r²SCAN+rVV10 predicts that the reaction Hf-O + H2S → Hf-SH + H-O of one molecule with one Hf-O bond in amorphous HfSiO4 (at one 1.97 Å bond picked for a low product, with the attacked Hf bonded to 6 O, and the leaving O to 2 Hf at an angle of 107° to the bond, at the transition state) (remark: a learned potential made the glass; other bonds change too; the attacked bond doesn't fully break) has an imaginary wavenumber with the rest of the glass held still of 988 cm-1, a distance from the attacked Hf to the leaving O of 2.04 Å, a distance from the attacked Hf to the molecule's S of 3.43 Å, a distance from the molecule's S to the transferred H of 1.63 Å and a distance from the leaving O to the transferred H of 1.28 Å. r²SCAN+rVV10 gives the reaction S-S + HCl → S-Cl + H-S of one molecule with one S-S bond in glassy GeS2 (at one 2.06 Å bond picked for a low transition state, with the attacked S bonded to 1 S and 1 Ge, and the leaving S to 2 S at an angle of 107° to the bond, at the transition state) (remark: a learned potential made the glass; the highest of 3 saddles; a higher saddle may lie on the way) an imaginary wavenumber with the rest of the glass held still of 463 cm-1, a distance from the attacked S to the leaving S of 2.08 Å, a distance from the attacked S to the molecule's Cl of 3.49 Å, a distance from the molecule's Cl to the transferred H of 2.21 Å and a distance from the leaving S to the transferred H of 1.39 Å. r²SCAN+rVV10 gives the reaction Si-O + H2 → Si-H + H-O of one molecule with one Si-O bond in regular-density glassy SiO2 (structure created by bond switching) (at the top of the barrier, for one 1.62 Å bond picked for a low TS, first shell of attacked Si: 4 O, of leaving O: 2 Si, angle at that O: 122°) (remark: the glass is a bond-switching model; the attacked bond doesn't fully break) an imaginary wavenumber with the rest of the glass held still of 1298 cm-1, a distance from the attacked Si to the leaving O of 1.78 Å, a distance from the attacked Si to the molecule's attacking H of 1.68 Å, a distance from the molecule's attacking H to the transferred H of 1.14 Å and a distance from the leaving O to the transferred H of 1.15 Å. r²SCAN+rVV10 predicts that the reaction Nb-O + CH3OH → Nb-OCH3 + H-O of one molecule with one Nb-O bond in glassy Nb2O5 (transition state for attack on a representative 2.05 Å Nb–O bond, attacked Nb coordinated by 7 O, leaving O by 2 Nb at 110° to that bond) (remark: a learned potential made the glass; other bonds change too; the attacked bond doesn't fully break) has an imaginary wavenumber with the rest of the glass held still of 1016 cm-1, a distance from the attacked Nb to the leaving O of 2.09 Å, a distance from the attacked Nb to the molecule's O of 2.57 Å, a distance from the molecule's O to the transferred H of 1.26 Å and a distance from the leaving O to the transferred H of 1.21 Å. r²SCAN+rVV10 predicts that the reaction Si-CH3 + H2S → Si-SH + CH4 of one molecule with one Si-CH3 bond in carbon-doped oxide (SiCOH) with one CH3 for every three Si (amorphous Si30C10O55H30 model) (one bond picked for low TS energy, initial length 1.84 Å, attacked Si coordination: 3 O + 1 C, leaving C coordination: 3 H + 1 Si (109°, 111°, 112° to the bond), values at the TS) (remark: the glass is a bond-switching model) has an imaginary wavenumber with the rest of the glass held still of 769 cm-1, a distance from the attacked Si to the leaving C of 2.13 Å, a distance from the attacked Si to the molecule's S of 2.46 Å, a distance from the molecule's S to the transferred H of 1.80 Å and a distance from the leaving C to the transferred H of 1.30 Å. r²SCAN+rVV10 predicts that the reaction Si-O + HCl → Si-Cl + H-O of one molecule with one Si-O bond in BPSG oxide with atomic ratios B/Si = 3/14 and P/Si = 2/14 (simulation cell Si28B6P4O75) (at the top of the barrier, for one 1.61 Å bond picked for a low TS, first shell of attacked Si: 4 O, of leaving O: 2 Si, angle at that O: 140°) (remark: the glass is a bond-switching model; the highest of 2 saddles; the attacked bond doesn't fully break) has an imaginary wavenumber with the rest of the glass held still of 432 cm-1, a distance from the attacked Si to the leaving O of 1.75 Å, a distance from the attacked Si to the molecule's Cl of 3.17 Å, a distance from the molecule's Cl to the transferred H of 2.38 Å and a distance from the leaving O to the transferred H of 1.00 Å.